Calculated properties

an extra Rh atom in amorphous Cu50Ta50, relaxed from the largest voids, mean over sites
functional: RPBE on r²SCAN geometries
remark: the same calculation in r2SCAN missed its lab check; a learned potential made the glass; single hops understate the barrier to diffusion
barrier of the easiest single hop: 1.05 eV

added Al atom in a-Ru46W28N26, initially placed in the largest voids and relaxed, averaged over sites
functional: r²SCAN
remark: this method missed its lab check; a learned potential made the glass; other atoms move most in some hops; the glass settled further at some sites; single hops understate the barrier to diffusion
barrier of the easiest single hop: 1.38 eV
solution energy at the easiest hop's saddle (against bulk Al): 0.70 eV

added Cu atom in a-WSi2, initially placed in the largest voids and relaxed, averaged over sites
functional: RPBE on r²SCAN geometries
remark: the same calculation in r2SCAN missed its lab check; a learned potential made the glass; other atoms move most in some hops; some hops don't start from their lowest state; single hops understate the barrier to diffusion
barrier of the easiest single hop: 0.66 eV
solution energy at the easiest hop's saddle (against bulk Cu): 0.70 eV

added Si atom in a-Ta75Si25, initially placed in the largest voids and relaxed, averaged over sites
functional: PBEsol on r²SCAN geometries
remark: the same calculation in r2SCAN missed its lab check; a learned potential made the glass; single hops understate the barrier to diffusion
barrier of the easiest single hop: 0.96 eV
solution energy at the easiest hop's saddle (against bulk Si): 0.81 eV

added Bi atom in a-WN, initially placed in the largest voids and relaxed, averaged over sites
functional: RPBE on r²SCAN geometries
remark: the same calculation in r2SCAN missed its lab check; a learned potential made the glass; some hops end in hardly any well; other atoms move most in some hops; the glass settled further at some sites; single hops understate the barrier to diffusion
barrier of the easiest single hop: 2.43 eV
solution energy at the easiest hop's saddle (against bulk Bi): 4.66 eV

added Re atom in a-Ti42C17N41, initially placed in the largest voids and relaxed, averaged over sites
functional: RPBE on r²SCAN geometries
remark: the same calculation in r2SCAN missed its lab check; a learned potential made the glass; single hops understate the barrier to diffusion
barrier of the easiest single hop: 1.14 eV
solution energy at the easiest hop's saddle (against bulk Re): 2.55 eV

added Ta atom in a-WSi2, initially placed in the largest voids and relaxed, averaged over sites
functional: RPBE on r²SCAN geometries
remark: the same calculation in r2SCAN missed its lab check; a learned potential made the glass; single hops understate the barrier to diffusion
barrier of the easiest single hop: 1.42 eV
solution energy at the easiest hop's saddle (against bulk Ta): 0.97 eV

added Au atom in a-Ta50N32O18, initially placed in the largest voids and relaxed, averaged over sites
functional: RPBE on r²SCAN geometries
remark: the same calculation in r2SCAN missed its lab check; a learned potential made the glass; single hops understate the barrier to diffusion
barrier of the easiest single hop: 2.47 eV
solution energy at the easiest hop's saddle (against bulk Au): 3.66 eV

added W atom in a-WSi2, initially placed in the largest voids and relaxed, averaged over sites
functional: RPBE on r²SCAN geometries
remark: the same calculation in r2SCAN missed its lab check; a learned potential made the glass; the glass settled further at some sites; single hops understate the barrier to diffusion
barrier of the easiest single hop: 1.15 eV
solution energy at the easiest hop's saddle (against bulk W): 1.31 eV

added Ir atom in a-Ru50Ti50, initially placed in the largest voids and relaxed, averaged over sites
functional: RPBE on r²SCAN geometries
remark: the same calculation in r2SCAN missed its lab check; a learned potential made the glass; single hops understate the barrier to diffusion
barrier of the easiest single hop: 1.21 eV

added Rh atom in a-Hf41Si11N48, initially placed in the largest voids and relaxed, averaged over sites
functional: PBEsol on r²SCAN geometries
remark: the same calculation in r2SCAN missed its lab check; a learned potential made the glass; single hops understate the barrier to diffusion
barrier of the easiest single hop: 1.45 eV
solution energy at the easiest hop's saddle (against bulk Rh): 0.76 eV

added Ta atom in a-TaN, initially placed in the largest voids and relaxed, averaged over sites
functional: PBEsol on r²SCAN geometries
remark: the same calculation in r2SCAN missed its lab check; a learned potential made the glass; other atoms move most in some hops; single hops understate the barrier to diffusion
barrier of the easiest single hop: 1.97 eV
solution energy at the easiest hop's saddle (against bulk Ta): 1.86 eV

added Ta atom in a-Ti42Si8N50, initially placed in the largest voids and relaxed, averaged over sites
functional: PBEsol on r²SCAN geometries
remark: the same calculation in r2SCAN missed its lab check; a learned potential made the glass; single hops understate the barrier to diffusion
barrier of the easiest single hop: 1.79 eV
solution energy at the easiest hop's saddle (against bulk Ta): 1.04 eV

added Na atom in a-Ti42C17N41, initially placed in the largest voids and relaxed, averaged over sites
functional: RPBE on r²SCAN geometries
remark: the same calculation in r2SCAN missed its lab check; a learned potential made the glass; single hops understate the barrier to diffusion
barrier of the easiest single hop: 0.86 eV
solution energy at the easiest hop's saddle (against bulk Na): 1.02 eV

added Mo atom in a-TiN, initially placed in the largest voids and relaxed, averaged over sites
functional: r²SCAN
remark: this method missed its lab check; a learned potential made the glass; the glass settled further at some sites; single hops understate the barrier to diffusion
barrier of the easiest single hop: 2.09 eV
solution energy at the easiest hop's saddle (against bulk Mo): 3.12 eV

added Ru atom in a-W2N, initially placed in the largest voids and relaxed, averaged over sites
functional: RPBE on r²SCAN geometries
remark: the same calculation in r2SCAN missed its lab check; a learned potential made the glass; a lower path may be missing; single hops understate the barrier to diffusion
barrier of the easiest single hop: 1.66 eV
solution energy at the easiest hop's saddle (against bulk Ru): 1.97 eV